{"compound": "YCo2Si3", "space_group": "P-3m1", "method": "r²SCAN", "shear elastic modulus [GPa]": 77, "Young's modulus [GPa]": 196}
{"compound": "Zr4PdTe8", "space_group": "P-3m1, No. 164", "method": "r²SCAN", "shear elastic modulus [GPa]": 25, "Young's modulus [GPa]": 63}